Computed values

Compound & Symmetry & Method & Remark & Result \\
\hline
ZnCrP2O7 & No. 2 & r²SCAN+U & - & mean Cr spin moment together with the spin it induces in its surroundings 4 μB \\
YFeSi2 & No. 11 & r²SCAN & With all its spins parallel, the crystal lies 401 meV per spin above this order in r2SCAN, which is far more than in the model. So its spins don't follow the model, and none of these values can be relied on & mean Fe spin moment together with the spin it induces in its surroundings 0.33 μB \\
Y6IrCl10 & No. 2 & r²SCAN & - & mean Ir spin moment together with the spin it induces in its surroundings 0.04 μB \\
LiMnAlF6 & No. 163 & r²SCAN+U & - & mean Mn spin moment together with the spin it induces in its surroundings 5 μB \\
BaCo2(PO4)2 & P-3 & r²SCAN+U & - & mean Co spin moment together with the spin it induces in its surroundings 3 μB \\
PdPt4Cu & No. 123 & r²SCAN & - & mean Pd spin moment together with the spin it induces in its surroundings 0.38 μB \\
Zr2V3Ni & R-3m & r²SCAN & With all its spins parallel, the crystal lies 1.5 meV per spin above this order in r2SCAN, which is far less than in the model. So its spins don't follow the model, and none of these values can be relied on & mean V spin moment together with the spin it induces in its surroundings 0.41 μB \\
CoO2 & No. 12 & r²SCAN+U+rVV10 & - & mean Co spin moment together with the spin it induces in its surroundings 1 μB \\
Ni2MnGeO6 & No. 146 & r²SCAN+U & - & mean Mn spin moment together with the spin it induces in its surroundings 3 μB \\
FrEuF3 & Pm-3m & r²SCAN+U & - & mean Eu spin moment together with the spin it induces in its surroundings 6.99 μB \\
NbMoS4 & No. 187 & r²SCAN & - & mean Nb spin moment together with the spin it induces in its surroundings 1.27 μB \\
Y2CoNiC & No. 123 & r²SCAN & - & mean Co spin moment together with the spin it induces in its surroundings 0.74 μB \\
BaMoF5 & C2/c & r²SCAN+U & - & mean Mo spin moment together with the spin it induces in its surroundings 3 μB \\
InV2Cl6 & No. 162 & r²SCAN & - & mean V spin moment together with the spin it induces in its surroundings 2.51 μB \\
VTe4O12 & No. 1 & r²SCAN & - & mean V spin moment together with the spin it induces in its surroundings 1 μB \\
K2NaCrBr6 & No. 14 & r²SCAN+U+rVV10 & - & mean Cr spin moment together with the spin it induces in its surroundings 3 μB \\
ScRh2Sn & No. 225 & r²SCAN & - & mean Rh spin moment together with the spin it induces in its surroundings 0.36 μB \\
LaGdCu2O2Te2 & P4mm & r²SCAN & - & mean Gd spin moment together with the spin it induces in its surroundings 7 μB \\
orthorhombic perovskite TmFeO3 & - & r²SCAN & - & mean Fe spin moment together with the spin it induces in its surroundings 4.73 μB \\
In3V2F9 & No. 167 & r²SCAN+U & - & mean V spin moment together with the spin it induces in its surroundings 2 μB \\
TiRuO4 & No. 65 & r²SCAN & - & mean Ru spin moment together with the spin it induces in its surroundings 1.76 μB \\
K2BaOsO5 & No. 71 & r²SCAN & - & mean Os spin moment together with the spin it induces in its surroundings 1.56 μB \\
Ra2MgPtO6 & Fm-3m & r²SCAN & - & mean Pt spin moment together with the spin it induces in its surroundings 1.99 μB \\
Mn(N2H4)(SO4) & Pccn & r²SCAN & - & mean Mn spin moment together with the spin it induces in its surroundings 5 μB \\
HoCoGa & No. 62 & r²SCAN & - & mean Co spin moment together with the spin it induces in its surroundings 1.07 μB \\
Ba3MgPt2O9 & P-3m1 & r²SCAN & - & mean Pt spin moment together with the spin it induces in its surroundings 1 μB \\
ScCoP & No. 62 & r²SCAN & - & mean Co spin moment together with the spin it induces in its surroundings 0.88 μB \\
Pt2NiGe & No. 123 & r²SCAN & - & mean Ni spin moment together with the spin it induces in its surroundings 0.57 μB \\
MnSnWO6 & P-31c & r²SCAN+U & - & mean Mn spin moment together with the spin it induces in its surroundings 5 μB \\
RaCrF4 & I4/mcm & r²SCAN+U & - & mean Cr spin moment together with the spin it induces in its surroundings 4 μB \\
CaWBO5 & No. 15 & r²SCAN+U & - & mean W spin moment together with the spin it induces in its surroundings 1 μB \\
VPd4Cu & No. 47 & r²SCAN & - & mean V spin moment together with the spin it induces in its surroundings 1.44 μB \\